hybrid DFT (HSE06) gives Sn3Si2 (R-3m) (+2% biaxial strain in the (0001) plane) a density of states within about 0.2 eV of the Fermi level of 0.023 states/eV per atom. DFT (r2SCAN) predicts that Nb8Au (I4/mmm) (under biaxial strain of +1% in the (001) plane) has a density of states within about 0.2 eV of the Fermi level of 0.855 states/eV per atom, an energy relative to the unstrained cell of 2.933 meV/atom and a mean in-plane stress, positive in tension of 2.501 GPa. HSE03 predicts that La3Ru2Si3 (C2/m) (in the La3Ru2Ge3 lattice) has a density of states within about 0.2 eV of the Fermi level of 0.311 states/eV per atom. PBEsol+D3(BJ) gives Sr2Zn3Al5 (P-4m2) (-3% biaxial strain in the (110) plane) (remark: doubtful) a density of states within about 0.2 eV of the Fermi level of 0.345 states/eV per atom.